r²SCAN (VASP, relaxed, k points: 4, spin orbit: False) predicts that the Sb-doped a-Ti$_{0.50}$Ge$_{0.50}$/Ge contact (sample 1, dopant on Ge site 1 in plane 4, with 4 Ge neighbors) has a ΔE$_{seg}$ (bulk reference) of -0.32 eV, a change in n-type Schottky barrier height of -0.550 eV and a dopant-induced volume change ΔV of 9.12 Å^3.
HSE06 (CP2K, on a learned potential's structure) gives the S diffusion jump along Si³⁺-O-Si³⁺ bridge 13 in SiO$_2$/Si(110) interface model D (∠Si-O-Si = 137°) a formation energy E$_f$ relative to the atom in bulk crystalline Si of 1.15 eV.
BEEF-vdW (Quantum ESPRESSO, free layers: 2, k points: 12, layers: 4) gives atomic oxygen on the Sc–Sc–Hf(0001) surface an O adatom adsorption energy (1/4 ML) of -6.16 eV.
r²SCAN gives substitutional Sb on Ge site 6 of plane 4, with 2 Ge and 2 Si nearest neighbors, in wide sample 6 of an amorphous Ti$_{0.50}$(Si,Ge)0.50 contact to Si$_{0.5}$Ge$_{0.5}$ a dopant-induced volume change ΔV of 7.79 Å^3, a residual energy E$_{res}$ after removing the dopant of 0.00073 eV and a magnitude of the irreversible volume change left after dopant removal of 0.17 Å^3.
r²SCAN predicts that the arsenic impurity in a cavity of the amorphous Hf$_{0.50}$Si$_{0.50}$ overlayer at its contact with the silicon substrate (site 3, neighbouring 1 Hf and 5 Si, sample 4) has a dopant-induced volume change ΔV of 8.78 Å^3, a residual energy E$_{res}$ after removing the dopant of 0.14 eV and a magnitude of the irreversible volume change left after dopant removal of 8.3 Å^3.
the mean of r²SCAN and BEEF-vdW predicts that the -4.9%-strained Re(1 ML)/Pt(111) surface with adsorbed oxygen has an O adatom adsorption energy (1/4 ML) of -3.06 eV, an out-of-plane O vibration frequency at 1/4 monolayer of 566 1/cm and an energy of interchanging the first and second layers of the O-covered surface of 0.66 eV atom⁻¹.
the mean of r²SCAN and BEEF-vdW gives O on Ru(0001) exposed to 30 L O$_2$ at 400 K a differential E$_{ads}$(O) at final coverage of -1.92 eV and a mean ΔE$_{ads}$ per adsorbed O atom of -2.39 eV.
r²SCAN gives a Σ5(310) grain boundary in Mo with C in hole 1 and C in hole 3 and S for its roomy atom and S for its tight atom, in a 3-fold cell an average segregation energy per defect of -1.26 eV, an interfacial energy of the grain boundary of 0.13 J/m^2, an excess volume V$_{ex}$ of 1.24 Å and a resistance-area product of 1.303 fΩ m².
HSE gives As migration along Si³⁺-O-Si⁴⁺ at the Si(110)/SiO$_2$ interface (model A, across site 4, Si-O-Si angle 129°) a formation energy E$_f$ relative to the atom in bulk crystalline Si of 3.00 eV, a ΔE of the hop of 0.220 eV and a migration barrier height ΔE$_m$ of 0.55 eV.
BEEF-vdW (VASP) predicts that O on Ir(111) exposed to 100 L O$_2$ at 300 K has a differential E$_{ads}$(O) at final coverage of -0.62 eV and a mean ΔE$_{ads}$ per adsorbed O atom of -1.26 eV.
the mean of r²SCAN and BEEF-vdW gives the monolayer Zn/Rh(111) surface with adsorbed oxygen an O adatom adsorption energy (1/4 ML) of -1.84 eV, an out-of-plane O vibration frequency at 1/4 monolayer of 418 1/cm and an energy of interchanging the first and second layers of the O-covered surface of 0.13 eV atom⁻¹.
the mean of r²SCAN and BEEF-vdW gives O$_2$ on monolayer ruthenium supported on palladium (111) with 1/2 monolayer of adsorbed oxygen an O$_2$ dissociation barrier of 0.00 eV, a dissociative chemisorption energy ΔE$_{diss}$ of O$_2$ of -4.46 eV and a work function of the surface before the arrival of O$_2$ of 5.98 eV.
r²SCAN (VASP) predicts that O on Co(0001) exposed to 30 L O$_2$ at 400 K has a differential E$_{ads}$(O) at final coverage of -2.35 eV and a mean ΔE$_{ads}$ per adsorbed O atom of -2.61 eV.
r²SCAN (our DFT code, on VASP's structure) gives a substitutional phosphorus impurity at the a-Ti$_{0.50}$(Si,Ge)0.50-on-Si$_{0.5}$Ge$_{0.5}$ contact (sample 3, atomic plane 3, Si site 1, first shell of 2 Ge and 2 Si) a ΔE$_{seg}$ (bulk reference) of -0.8 eV and a change in n-type Schottky barrier height of -0.349 eV.
HSE06 (VASP, on relaxed structures, arrangements: 3, mesh: 1, relaxer: hse06) predicts that C hopping along Si⁰-Si³⁺-O at a Si(110)/SiO2 interface, model H (entry 38: Si-Si 2.33 Å, Si-O-Si 137°) has a ΔE of the hop of 4.08 eV.
r²SCAN gives B for Si in plane 5 (site 4, with 4 Si as neighbours) at a contact of amorphous Ti0.33Si0.67 on Si, sample 4 a dopant-induced volume change ΔV of -9.28 Å^3, a residual energy E$_{res}$ after removing the dopant of 0.0021 eV and a magnitude of the irreversible volume change left after dopant removal of 0.070 Å^3.
the mean of r²SCAN and BEEF-vdW gives chemisorbed oxygen on Re(0001) an O adatom adsorption energy (1/4 ML) of -3.56 eV, a differential adsorption energy of oxygen on going from 1/4 to 1/2 monolayer of -3.42 eV, an incremental adsorption energy of O from 1/2 to 1 ML coverage of -2.99 eV, a ΔΦ at 1/4 ML of 0.15 eV, an out-of-plane O vibration frequency at 1/4 monolayer of 538 1/cm and an energy of interchanging the first and second layers of the O-covered surface of 0.00 eV atom⁻¹.
r²SCAN (our DFT code, on a learned potential's structure, mesh ang: 48) predicts that a Σ3(112) GB in W with Si segregated to the large-volume substitutional site has an average segregation energy per defect of -0.26 eV.
r²SCAN predicts that the B-doped a-Ni$_{0.50}$Si$_{0.50}$/Si contact (sample 1, dopant on Si site 1 in plane 2, with 4 Si neighbors) has a dopant-induced volume change ΔV of -9.27 Å^3, a residual energy E$_{res}$ after removing the dopant of 0.0017 eV and a magnitude of the irreversible volume change left after dopant removal of 0.14 Å^3.
the mean of r²SCAN and BEEF-vdW predicts that O-covered Pt(111) under a strain of +2.4% has an O adatom adsorption energy (1/4 ML) of -1.30 eV, a differential adsorption energy of oxygen on going from 1/4 to 1/2 monolayer of -0.85 eV, an incremental adsorption energy of O from 1/2 to 1 ML coverage of 0.19 eV, a ΔΦ at 1/4 ML of 0.17 eV and an energy of interchanging the first and second layers of the O-covered surface of 0.00 eV atom⁻¹.
BEEF-vdW (VASP, free layers: 2, k points: 12, layers: 4) gives the +3%-strained Pt(1 ML)/Pd(111) surface with adsorbed oxygen an O adatom adsorption energy (1/4 ML) of -1.28 eV and a ΔΦ at 1/4 ML of 0.16 eV.
RPA (GPAW, k points: 12) predicts that oxygen on a +2% strained cobalt (0001) surface with a layer of nickel just beneath the top atomic layer has an O adatom adsorption energy (1/4 ML) of -2.39 eV and a differential adsorption energy of oxygen on going from 1/4 to 1/2 monolayer of -1.49 eV.
the mean of r²SCAN and BEEF-vdW gives O$_2$ on bare Pt_ML/Ru(0001) an O$_2$ dissociation barrier of 0.90 eV, a dissociative chemisorption energy ΔE$_{diss}$ of O$_2$ of -0.51 eV and a work function of the surface before the arrival of O$_2$ of 5.60 eV.
r²SCAN predicts that a Σ13(320) grain boundary in Rh with B in hole 1 has an average segregation energy per defect of -1.21 eV, an interfacial energy of the grain boundary of 0.82 J/m^2 and an excess volume V$_{ex}$ of 0.426 Å.